Simulation summary

| crystal | symmetry | case | functional | result |
|---|---|---|---|---|
| CuNi | #129 | (1 1 0) face, thickness t = 3.5 Å | PBEsol | mean nearest-neighbour distance 2.376 Å; film thickness (nucleus to nucleus) 1.735 Å; shortest interatomic distance d_min 2.321 Å |
| B1 MgO | - | (0 0 1) face, thickness t = 8.3 Å | LDA | mean nearest-neighbour distance 2.074 Å; film thickness (nucleus to nucleus) 6.291 Å; shortest interatomic distance d_min 2.067 Å |
| rocksalt NaCl | #225 | (1 1 0) face, thickness t = 4.0 Å | PBE | mean nearest-neighbour distance 2.650 Å; film thickness (nucleus to nucleus) 2.080 Å; shortest interatomic distance d_min 2.650 Å |
| In2PSb | R3m | (11-20) surface, 4.4 Å film | PBE | mean nearest-neighbour distance 2.603 Å; film thickness (nucleus to nucleus) 3.204 Å; shortest interatomic distance d_min 2.522 Å |
| ordered Hf₀.₅Zr₀.₅Se₀.₅S₂.₅ | #6 | nanosheet, 1-layer-thick film | PBE+D3(BJ) | mean nearest-neighbour distance 2.387 Å; vertical distance between the top and bottom atoms 6.133 Å; a 3.619 Å; b lattice parameter 5.051 Å |
| AgMg₂Li | #225 | (1 1 0) face, thickness t = 9.4 Å | PBE | mean nearest-neighbour distance 2.841 Å; film thickness (nucleus to nucleus) 7.420 Å; shortest interatomic distance d_min 2.782 Å |
| TiO₂-II | #60 | (0 1 0) face, thickness t = 5.4 Å | LDA | mean nearest-neighbour distance 1.822 Å; film thickness (nucleus to nucleus) 4.265 Å; shortest interatomic distance d_min 1.796 Å |
| Au₂O₃ | #43 | (0 1 0) face, thickness t = 12.8 Å | r2SCAN | mean nearest-neighbour distance 1.978 Å; film thickness (nucleus to nucleus) 11.65 Å; shortest interatomic distance d_min 1.948 Å |
| HgTe | - | (110) thin film, approx. thickness 14 Å, S instead of the outermost Te | PBE | mean nearest-neighbour distance 2.717 Å; vertical distance between the top and bottom atoms 11.35 Å; substituent–host NN distance in the slab 2.568 Å |
| ordered Hf₀.₅Ti₀.₅C | #166 | (112̄0) face, thickness t = 7.8 Å | LDA | mean nearest-neighbour distance 2.123 Å; film thickness (nucleus to nucleus) 6.200 Å; shortest interatomic distance d_min 2.025 Å |
| half-Heusler PtMgSb | #216 | (1 1 0) face, thickness t = 4.5 Å | PBE | mean nearest-neighbour distance 2.598 Å; film thickness (nucleus to nucleus) 2.396 Å; shortest interatomic distance d_min 2.567 Å |
| AgP₂ | #14 | (0 0 1) face, thickness t = 3.6 Å | PBEsol | mean nearest-neighbour distance 2.234 Å; film thickness (nucleus to nucleus) 2.113 Å; shortest interatomic distance d_min 2.107 Å |